Computed values

beryllium-doped GaAs with a dopant concentration of 10^19.8 cm⁻³, grown at 800 °C and anion share 0.55
functional: HSE (33% exact exchange) defect energies in mass action
remark: in holes, at the solubility limit
log₁₀(doping limit/cm⁻³): 20.03

zinc-doped GaAs with a dopant concentration of 10^18.5 cm⁻³, grown at 800 °C and anion share 0
functional: VASP (PBEsol)
remark: in holes, at the solubility limit
log₁₀(doping limit/cm⁻³): 20.08

375 °C-annealed GaP with a GaAs content of 20% and mercury doping of 10^16.5 cm⁻³ (growth conditions: 725 °C, anion share 0.5, 10^−1.5 bar hydrogen)
functional: HSE (33% exact exchange) defect energies in mass action
remark: in holes, at the solubility limit
log₁₀(doping limit/cm⁻³): 16.39

as-grown Ge:Ga (Ga concentration 10^20 cm⁻³, growth at 700 °C)
functional: our DFT code (r²SCAN)
remark: in holes, at the solubility limit
log₁₀(doping limit/cm⁻³): 20.82